Computed values

1. the aqueous conversion of [Cd(C6H6O7)(H2O)3] (distorted octahedral, singlet, ligand bound by 1 alcohol OH and 2 carboxyl O, protonated at carboxyl O and coordinated alcohol O) to [Cd(C6H6O7)(H2O)4] (octahedral, singlet, ligand bound by 2 carboxyl O, protonated at alcohol O and carboxyl O), balanced by liquid water; ligand, in any protonation state: citrate: LC-ωPBE-D3(BJ)/SMD//B3LYP-D4 with no outer waters (remark: not checked against measurements) standard Gibbs energy change at 25 °C 26.3 kJ/mol